Calculated properties

With HSE06 fit to orders, Monte Carlo, we obtain for NiMg3O4 (Pm-3m) (transition: Néel) a Néel temperature by the fit to orders in HSE06 of 338 K.